DFT results

SiO2 on 4H-SiC(11-20), C atom (bonded to 3 Si at 1.77 to 1.79 Å; 2.1 Å from the defect's centre; 2.0 Å into the 4H-SiC from the interface) at a Si vacancy (charge -2; spin moment 2 μB; 3.8 Å into the 4H-SiC from the interface) in a stack by PBEsol ΔSCF on HSE06 geometries (remark: atoms' shifts narrowly missed their lab check; one small model of the interface) → initial-state term of ΔEB(C 1s) relative to the same atom in the defect-free model -2.17 eV, final-state component of the C 1s CLS vs. the same atom in the defect-free cell -0.32 eV